First-principles data

| crystal | symmetry | system | method | remark | result |
|---|---|---|---|---|---|
| YZrZn2 | Fm-3m | Sc substituting for Y, 1 in 8 | DFT-r2SCAN | - | lattice parameter a 6.852 Å; average distance from the dopant site to its 8 nearest neighbors 2.879 Å; relative change in mean atomic volume -1.175 % |
| ZrGe | Cmcm, No. 63 | (010) surface, film 10.1 angstroms in thickness | DFT-PBEsol | - | DOS near EF (about ±0.2 eV) 0.657 states/eV per atom |
| Hf₂AgCu | P4mm, No. 99 | (110) surface, film 7.0 angstroms in thickness | DFT-r2SCAN | - | surface energy per unit area 1.87 J m-2 |
| Ca₂TaIr₄Si₃ | P-4m2, No. 115 | Si_Ir⁰ (site 1 of 3), 30-atom supercell | vdW-DF-cx | - | DOS near EF (about ±0.4 eV) 0.523 states/eV per atom |
| FeIr₃ | Pm-3m, No. 221 | Sn_Fe, 1/8 substitution | TM | - | electron spin polarization in an energy window around EF 24.27 % |
| Rb₂RuI₆ | Fm-3m, No. 225 | (111) surface, film 6.4 angstroms in thickness | PBEsol+SOC | doubtful: it includes the strain energy of another functional's geometry | surface energy per unit area 0.07 J m-2 |
| Ba₂Au₄ZnGe₃ | P-4m2, No. 115 | - | DFT-r2SCAN | - | enthalpy of formation -0.55 eV atom⁻¹ |
| Ta₅NbMo₆ | Immm, No. 71 | Nb_Ta⁰ (site 1 of 3), 24-atom host supercell, chemical potentials taken from the elemental phases | r2SCAN+SOC | doubtful: it includes the strain energy of another functional's geometry | E_form 0.14 eV |
| Sc8Bi3AsTe4 | R-3m | neutral Bi-on-Te antisite (site 1 of 2), 32-atom cell | DFT-r2SCAN | - | DOS near EF (about ±0.4 eV) 0.514 states/eV per atom |
| BeZn₆S₄Te₃ | Cm, No. 8 | Beᵢ⁰, 28-atom host supercell, chemical potentials taken from the elemental phases | SCAN+rVV10 | doubtful: it includes the strain energy of another functional's geometry | E_form 2.51 eV |
| MnPtAl | P6₃/mmc, No. 194 | (11-20) surface, film 6.4 angstroms in thickness | DFT-PBEsol | - | WF 4.82 eV |
| RbK₂IrH₆ | Fm-3m, No. 225 | - | DFT-HSE06 | - | calculated widest band gap in the vicinity of the Fermi level 4.733 eV; calculated HOMO-LUMO energy gap ΔEHL 4.733 eV |
| Ti₂TaAlC₂ | P-3m1, No. 164 | Si_C (next to 3 Ta and 3 Ti), 1/16 substitution | r2SCAN+SOC | - | substitutional energy 4.21 eV |
| Sn₂Si₄CGe₅ | R3, No. 146 | - | DFT-PBEsol | - | enthalpy of formation 0.22 eV atom⁻¹ |
| CsIn5S8 | C2/m | neutral S vacancy (site 2 of 4), 28-atom cell | DFT-r2SCAN | - | average outward breathing displacement of the defect's nearest neighbours -0.050 Å; largest host-atom relaxation distance 0.914 Å |
| RbK₂OsO₄ | I-4m2, No. 119 | (100) surface, film 15.8 angstroms in thickness | WC | - | WF 3.08 eV |
| CaCu₂GaGe | Imm2, No. 44 | (100) surface, film 12.0 angstroms in thickness | r2SCAN+SOC | - | DOS near EF (about ±0.2 eV) 0.315 states/eV per atom |
| Hf₂Ir | I4/mmm, No. 139 | (001) surface, film 20.8 angstroms in thickness | DFT-r2SCAN | - | calculated band gap Eg 0.00 eV |
| In₄AlN₅ | Cm, No. 8 | - | DFT-HSE06 | - | calculated min. direct gap 1.136 eV |
| Mg₆GaSn | P4/mmm, No. 123 | - | DFT-r2SCAN | - | DOS near EF (about ±0.4 eV) 0.345 states/eV per atom |
| InGa₄Al₃Sb₈ | Cm, No. 8 | - | rev-vdW-DF2 | - | calculated HOMO-LUMO energy gap ΔEHL 0.017 eV |
| NiAuIn₂ | P-3m1, No. 164 | - | DFT-r2SCAN | - | lattice parameter a 4.178 Å; c lattice constant 5.205 Å; mass density 10.24 g/cm³; mean nearest-neighbor separation 2.625 Å; minimum interatomic distance 2.602 Å |
| Te2As2S | C2/m | - | DFT (LDA) | - | G_Hill 25.31 GPa; Young's modulus (Voigt–Reuss–Hill average) 62.92 GPa; Poisson's ratio (Voigt–Reuss–Hill average) 0.243 |
| HfIn₂ | - | film, in (001) orientation,, ≈13 Å thick, In → Ga substitution at the outermost In sites | DFT-HSE06 | - | DOS near EF (about ±0.2 eV) 0.324 states/eV per atom |